The reaction Si-O + H2 → Si-H + H-O of one molecule with one Si-O bond in Si4O5N2 glass (at one 1.65 Å bond picked as typical, with the attacked Si bonded to 2 O and 2 N, and the leaving O to 2 Si at an angle of 139° to the bond) was studied in r²SCAN+rVV10 (remark: a learned potential made the glass), where its change in zero-point energy on forming the prereaction complex from the gas-phase molecule and the empty glass equals 0.12 eV and its change in zero-point energy on reaction (from the free molecule and the empty glass) equals 0.29 eV.